MACE-MPA-0+D3(BJ) (machine-learned potential) predicts that Ca5As3H (P63/mcm) ((0001) biaxial strain, ε_∥ = +2%, ε_⊥ = 0) has a ΔE vs. the undeformed cell of 8.784 meV/atom and a mean biaxial stress (tension positive) of 3.009 GPa.